| formula | symmetry | theory | remark | result |
|---|---|---|---|---|
| trigonal SrMnSO6 | P312, trigonal | SCAN+rVV10 | - | directional harmonic mean hole mass ⟨1/m_h*⟩⁻¹ 2.211 m₀; largest atomic spin magnetic moment 2.679 μB |
| triclinic C16H16N2Te4 | P-1, triclinic | HISS | doubtful | directional harmonic mean hole mass ⟨1/m_h*⟩⁻¹ 1.622 m₀ |
| cubic Ba2SrUO6 | Fm-3m, cubic | mTASK | doubtful | directional harmonic mean hole mass ⟨1/m_h*⟩⁻¹ 1.374 m₀ |
| Sn3Cd2S5 | R3m | rev-vdW-DF2 | - | directional harmonic mean hole mass ⟨1/m_h*⟩⁻¹ 0.632 m₀ |